Calculated properties

Be on Ga's site next to Li on Ga's site in beta-Ga2O3 [C2/m] (in its lowest form at each charge) was studied in DFT-HSE06 (remark: its two charges lie on unlike sites or axes; not checked against measurements), where its transition level above valence band (0/-1) equals 1.27 eV, its pressure coefficient of the transition level's height above the valence band (0/-1) equals 10 meV/GPa and its pressure coefficient of the transition level's depth below the conduction band (0/-1) equals 36 meV/GPa. A C atom (in a molecule with no bond to the surface; bonded to 2 H and 2 C; one of 2 alike) of intact adsorbed Ru(EtCp)2 on β-Si3N4 (0001) facet functionalized with NH2 at 6.0/nm² and NH at 6.0/nm² (at a coverage of 0.67/nm²) was studied in r2SCAN+rVV10, where its bond length C-H equals 1.09 Å, its shortest bond length C-C equals 1.50 Å, its longest bond length C-C equals 1.53 Å and its height above the adsorbate-free surface's top heavy atom equals 3.0 Å. Within HSE06 on r2SCAN geometries, an O atom (neighbours Ga at 1.83 Å (which has 4 O), Zn at 1.94 Å (4 O), Zn at 2.01 Å (5 O); 1.5 Å from the defect) at an O vacancy (charge +2; the missing O was bonded to 4 Zn; nearest metals Zn at 1.8 Å, Zn at 2.1 Å, Zn at 2.4 Å, Zn at 2.5 Å and Ga at 3.0 Å) in amorphous Ga-Zn mixed oxide with a molar Ga-to-Zn ratio of 1:1 (remark: such values missed their lab check; a learned potential made the glass) is found to have a quadrupole coupling C_Q of ¹⁷O of 5.48 MHz and a field-gradient asymmetry η of 0.55. polar orthorhombic (Pca21) ZrO2 with Mg on 6.25% of the cation sites and Nb on 12.5% of the cation sites (stress-free, one quasi-random Zr26Nb4Mg2O64 cell, uniform polarization reversal with oxygen crossing the cation planes, through Pbcm) was studied in r2SCAN+rVV10 (remark: this method missed its lab check; real films switch at far lower fields), where its intrinsic coercive field from the path's steepest slope (forward) equals 13.5 MV/cm and its intrinsic coercive field from the path's steepest slope (backward) equals 15.1 MV/cm. Al-site Si at the 30° As-core Shockley partial in Al1 As1 [F-43m] (Burgers vector 1/6⟨112⟩, line along ⟨110⟩, glide plane (111), core structure: glide set, with its core atoms paired along the line, one defect per 16.1 Å of line) was studied in DFT-r2SCAN, where its distance from Si to its nearest atom (at the core, charge +1) equals 2.35 Å, its Löwdin charge of Si (at the core, charge +1) equals 0.41 e, its distance of its best site from the core's centre (charge +1) equals 6.7 Å and its excess Voronoi volume of its best site in the clean core (charge +1) equals -2.7 %. Within binary-encounter-Bethe (BEB) theory on G0W0 levels//ωB97X-D3(BJ), gaseous Sc(OH)3 (name: trihydroxoscandium) (remark: not checked against measurements) is found to have a total electron-impact ionization cross section at 12 eV of 0.246 Å², a total electron-impact ionization cross section at 15 eV of 1.48 Å², a total electron-impact ionization cross section at 20 eV of 3.57 Å², a total electron-impact ionization cross section at 30 eV of 6.43 Å², a total electron-impact ionization cross section at 50 eV of 9.14 Å² and a total electron-impact ionization cross section at 70 eV of 10.0 Å². Within rev-vdW-DF2//r2SCAN+rVV10, the etch step (*Si)3Si• + C2F6(g) → (*Si)3SiF + CF3(CF2)(g) (the dangling bond taking F from C2F6) on Si(111), with one H on each top Si atom (1.15 nm² cell) (remark: r2SCAN+rVV10 missed its lab check on barriers; semilocal DFT tends to lower or remove radicals' barriers) is found to have an activation barrier (from the adsorbed state) of 0.85 eV, a transition-state energy (relative to the separated reactants) of 0.68 eV, a reverse barrier (from the adsorbed products) of 1.33 eV and an overall barrier (largest rise from any state to a later one, desorption included) of 0.85 eV. Within rev-vdW-DF2, Ni(CH2CHCH2)2_ads → Ni(CH2CHCH2)_ads + CH2CHCH2_ads on the Al/Ni-terminated (110) face of NiAl (areal density of preadsorbed Ni = 22.4 nm⁻²) (slab area 0.94 × 10⁻¹⁴ cm² per cell) (remark: the barrier may be too high, as the path starts above the reactants' lowest state; the saddle has no imaginary mode on a rigid slab; the surface itself rearranges; the layer rearranges into a higher form than its reference, and a lower one may exist; the saddle is mainly another motion than the bond's breaking) is found to have a Ni-C distance in the transition state (breaking bond) of 2.33 Å, a net Bader charge on the adsorbate in the transition state of -0.27 e and a zero-point correction to the forward barrier of 0.01 eV. tetragonal (P4mm) KNbO3(001) sandwiched between short-circuited Fe(001) electrodes (17 cation planes thick, ending in KO, bcc Fe strained to fit the film, abrupt single-domain model, at the interface that the polarization points toward) was studied in r2SCAN+rVV10 (remark: not checked against measurements), where its distance from the film's outermost cations to the electrode's first plane equals 2.44 Å, its buckling of the electrode's first plane equals 0.49 Å, its Bader charge of the nearer half of the electrode equals 1.66 e/nm², its mean magnetic moment in the electrode's first plane equals 3.05 μB, its mean Bader charge of the film's outermost O equals -1.23 e and its greatest height of the film's O beyond its outermost cations equals 0.22 Å. As_Ge-Si_Ge in argutite (GeO2) (charge 0, spin 1/2, about C2v symmetry, nucleus: O with 1 Si at 1.78 Å, 1 Ge at 1.93 Å and 1 As at 1.95 Å, 1.95 Å from the atom with the most spin, mean of 2 alike) was studied in DFT-HSE06 (remark: this charge is never the stable one), where its isotropic ¹⁷O hyperfine coupling a equals -88.3 MHz, its axial ¹⁷O hyperfine coupling b (A∥ = a + 2b) equals -17.2 MHz, its quadrupole coupling eQVzz/h of ¹⁷O equals 7.84 MHz, its field-gradient asymmetry η equals 0.09, its net spin on the atom (in its Voronoi cell) equals 0.102 electrons and its net s spin on the atom (in its PAW sphere) equals 0.010 electrons. the gas-phase dissociation ScCp2H⁻ → ScCp2⁻ + H was studied in ωB97M-V//ωB97X-D3(BJ) (remark: not checked against measurements; a ground state's spin is unsure), where its dissociation energy at 0 K equals 3.31 eV. Cd_Sn in rutile SnO2 (charge +1, spin 3/2, about C1 symmetry, nucleus: Cd with 6 O at 2.11 to 2.31 Å, part of the defect, 2.3 Å from the atom with the most spin) was studied in r2SCAN on HSE06 geometries, where its net spin on the atom (in its Voronoi cell) equals 0.178 electrons. Ga-site Ni at the 30° As-core Shockley partial in As1 Ga1 [F-43m] (Burgers vector 1/6⟨112⟩, line along ⟨110⟩, glide plane (111), core structure: glide set, with its core atoms paired along the line, one defect per 16.0 Å of line) was studied in DFT-r2SCAN (remark: not checked against measurements), where its transition level above the bulk valence band (0/-1, in the bulk) equals 0.29 eV. Be on Si's site next to Ti on Si's site in 4H-SiC [P63mc] (4H polytype, charge -1, spin 1/2, on the hexagonal site of Si and the quasi-cubic site of Si, about C1 symmetry, nucleus: Si with 4 C at 1.86 to 1.90 Å, 1.86 Å from the atom with the most spin, the 2nd highest in isotropic coupling's size of 3 such) was studied in DFT-HSE06 (remark: the isotropic part lacks core polarization), where its principal ²⁹Si hyperfine value (smallest in size) equals 25.0 MHz, its principal ²⁹Si hyperfine value (middle in size) equals 25.7 MHz and its principal ²⁹Si hyperfine value (largest in size) equals 27.5 MHz. Within RPBE-D3(0) on r2SCAN+rVV10 geometries, one Se atom on suspended h-BN monolayer with a four-atom hole around a removed N and its three neighbours, 6 rim dangling bonds each capped by one H (remark: r2SCAN+rVV10 missed the one such barrier measured; the atom probably desorbs more easily than it passes; partly strain, at r2SCAN+rVV10's lattice constant) is found to have a barrier to pass through the sheet from where it lands of 1.47 eV. The band of the Si-O stretch of OH bonded to Si (mixed with the motion of the slab's own bonds; 2 modes per cell) at the reacting site before the step O-HfBr3* + NH3 → O-HfBr2(NH2)* + HBr (earlier: HfBr4 binds at O-H and loses Br as HBr) on hydroxylated (101) face of α-cristobalite SiO2 with 4.9 OH nm⁻² present as single silanols (computational cell 1.6 nm² in area) was studied in DFT-PBEsol, where its mean length of the stretching bonds equals 1.624 Å. Within HISS, substitutional Cl on the O site in amorphous In-Zn-O (In:Zn = 1:5) (at an O site with original Zn–O bond lengths of 1.96, 1.99, 2.01 and 2.09 Å) (remark: a learned potential made the glass; not checked against measurements; one site in one model) is found to have a Fermi level, counted upwards from the conduction band minimum, at which the ion takes two electrons and parts into a neutral O vacancy and a distant ion (charge +1) of 0.59 eV. RuCp2 adsorbed on bare Ge(111), with adatoms and rest atoms (2×2) (coverage 0.60 per nm², intact) was studied in r2SCAN+rVV10, where its net Bader charge on the adsorbate equals 0.30 e and its vacuum level shift on adsorption equals -1.34 eV. Within HSE06-D3(BJ) on r2SCAN+rVV10 geometries, one S atom on free-standing monolayer h-BN with a four-atom hole (one B and its three neighbours) (where it lands) (remark: bonds of the sheet break open) is found to have a computed gap between the filled and empty levels at Γ (in a periodic sheet of 68 atoms) of 4.45 eV. NF3 adsorbate on a fluorinated anatase TiO2(101) slab with 5.2 nm⁻² terminal F and 5.2 nm⁻² bridging F (adsorbed without dissociation, 0.86/nm²) was studied in r2SCAN+rVV10, where its shortest nonbonded distance from adsorbate N to surface Ti equals 3.81 Å and its largest change in F-N bond length on adsorption equals -0.005 Å. Within DFT-r2SCAN, Cl_i in Al3 Ni2 [P-3m1] (ground-state interstitial configuration, 4 Al nearest neighbours of Cl, Ni host atoms displaced from ideal positions, HCl source with H2 by-product) (remark: not checked against measurements; the lowest interstitial has a host atom off its site, which may take a high barrier to reach; in the undisturbed crystal it would dissolve less, bind to vacancies much more strongly and perhaps move faster) is found to have a solution energy (without zero-point energy) of 2.97 eV and a solution energy (with zero-point energy) of 2.96 eV. Within DFT-HSE06, C_O-F_O in ordered Hf0.5Zr0.5O2 [Pc] (polar orthorhombic phase, Hf and Zr in alternate (001) planes, charge -2, spin 1/2, on the O site with 1 Hf and 2 Zr at a mean 2.11 Å and the O site with 2 Hf and 2 Zr at a mean 2.19 Å, about C1 symmetry, nucleus: Hf with 7 O at 2.05 to 2.26 Å, 3.23 Å from the atom with the most spin) (remark: hardly checked against measurements for such a metal; the isotropic part lacks core polarization) is found to have an isotropic ¹⁷⁷Hf hyperfine coupling a of -8.45 MHz and an axial ¹⁷⁷Hf hyperfine coupling b (A∥ = a + 2b) of 2.84 MHz. Within PBEsol ΔSCF on r2SCAN+rVV10 geometries, a surface C atom (bonded to H and 3 C; 0.1 Å above the adsorbate-free surface's top heavy atom) beside reacted AlMe2Cl (split into CH2AlCl (on C), CH3 (on C) and H (on C)) on bare diamond(100), with symmetric dimers (2×1) (coverage 0.99 per nm²) (remark: its lab check passed, but had no case like this; other products may be lower) is found to have a core-level C 1s binding energy (from the vacuum level of the adsorbate-free surface, calibrated to one measured line) of 290.52 eV and a core-level C 1s binding-energy shift (relative to the substrate's own line) of -0.54 eV. Within DFT-HSE06, Ag on Al's site in AlSb [F-43m] (remark: spin-orbit coupling matters here, and is left out; may be too deep; less sure for a partly filled d or f shell) is found to have a transition level above valence band (-1/-2) of 0.76 eV and a transition level below conduction band (-1/-2) of 0.99 eV. Within r2SCAN + harmonic transition-state theory, a Ga dangling bond (backed by three N) near the interface of Si3N4 on the polar faces of Al0.25Ga0.75N (0.6 Å into the Al0.25Ga0.75N from interface 1, the metal face, (0001), of Al0.25Ga0.75N against Si3N4, total charge 0, reaction: Ga-H → bare Ga + H on a nearby anion) (remark: one path at one site in one model; a route with other bond changes is lower; the products have a lower arrangement; only H's modes are counted; no tunnelling; not checked against measurements) is found to have a kinetic isotope effect on the reverse rate, hydrogen over deuterium (at 125 °C) of 3.5 and a kinetic isotope effect on the reverse rate, hydrogen over deuterium (at 400 °C) of 2.3. Migration of the Ga interstitial in zincblende BN (path: the lowest for long-range travel, charge +1) was studied in DFT-PBEsol (remark: a rival form or path lies close; not checked against measurements), where its lowest principal value of the saddle's elastic dipole less the ground state's orientation average (positive if it expands the crystal) equals -28.0 eV, its middle principal value of the saddle's elastic dipole less the ground state's orientation average (positive if it expands the crystal) equals -4.6 eV and its highest principal value of the saddle's elastic dipole less the ground state's orientation average (positive if it expands the crystal) equals 33.5 eV. Within collision-limit rate theory on PBE0-D3(BJ)//ωB97X-D3(BJ), the gas-phase protolysis ScCp2Cl + HI → ScCp2I + HCl (remark: the same calculation in ωB97M-V missed its lab check on rates; no saddle was found, and the real rate may be far lower) is found to have a log10 of an upper bound on the rate constant in cm³ molecule⁻¹ s⁻¹ (100 °C, high-pressure limit) of -9.9, a log10 of an upper bound on the rate constant in cm³ molecule⁻¹ s⁻¹ (200 °C, high-pressure limit) of -9.9, a log10 of an upper bound on the rate constant in cm³ molecule⁻¹ s⁻¹ (300 °C, high-pressure limit) of -9.8 and a log10 of an upper bound on the rate constant in cm³ molecule⁻¹ s⁻¹ (400 °C, high-pressure limit) of -9.8. the reaction Ir(hfac)(CO)2* → Ir(CO)2* + hfac* on Ir(111) precovered with 6.2 CH3 per nm² (1.61 nm² cell, hfac: hexafluoroacetylacetonate) was studied in harmonic transition-state theory on RPBE//rev-vdW-DF2 (remark: the barrier may be too high, as the path starts above the reactants' lowest state; may be too fast, as any rise to the separated fragments isn't counted), where its log10 of the reaction probability per collision from the gas (300 °C, if the layer doesn't block it) equals -45.0. Within DFT-r2SCAN, O-deficient site (V_O) with 2 H added, close to the a-HfO2/a-SiO2 interface (1.5 Å from interface 1 on the amorphous SiO2 side) (remark: one site in one model; the carrier is trapped on other atoms nearby; includes a wider rearrangement of the stack; not checked against measurements) is found to have a binding energy (positive if bound) relative to 2 free H atoms (Fermi level at the CBM of amorphous HfO2) of 5.70 eV. Within DFT-HSE06, extra C atom at an interstitial site near the amorphous Al2O3/amorphous InGa3Zn2O8 interface (0.8 Å into the amorphous InGa3Zn2O8 from interface 2, bonded to 1 Ga + 2 O at charge +2, bonded to 1 Ga + 1 In + 1 O at charge 0) (remark: one site in one model; one charge is only metastable; the glass itself may hold the carrier; this method missed its lab check; includes rebonding) is found to have a vertical level above valence band of amorphous InGa3Zn2O8 (charge 0 to +1) of 1.39 eV, a relaxation energy after the vertical transition (charge 0 to +1) of 1.55 eV and a mass-weighted displacement ΔQ between the charge states (+1/0) of 11.2 amu^½ Å. Within HISS, Ni_Al in sapphire (Al2O3) (overall spin moment 2 μB when the defect charge is -1, 1 μB when it is -2) (remark: this method missed its lab check) is found to have a transition level above valence band (-1/-2) of 7.63 eV and a transition level below conduction band (-1/-2) of 1.81 eV. Within DFT-r2SCAN, Ti_Hf-H_i in Hf1 O2 [Pca2_1] (charge -3, C1 symmetry, local vibrational mode: the 2nd highest of 3) is found to have a harmonic wavenumber of 1408 cm-1 and a harmonic wavenumber (D in place of the defect's H) of 1008 cm-1.